Calculated properties

According to r2SCAN+rVV10, monoclinic PdSbSe3 (P21/m) has a field gradient Vzz (Sb) of -9.18 ×10²¹ V/m², a field gradient's asymmetry (Sb) of 0.04, a quadrupole coupling size (Sb) of 120 MHz and a highest NQR line (Sb) of 36.1 MHz.